Compound & Symmetry & Theory & Remark & Energy of mixing from VIr2Te6 and VIr2Se6 in the C2/m structure [meV/atom] \\
\hline
monoclinic VIr$_2$Te$_3$Se$_3$ & Cm & DFT (r2SCAN) & doubtful: a missing or small moment may come from starting with too little spin, or none & 1.521 \\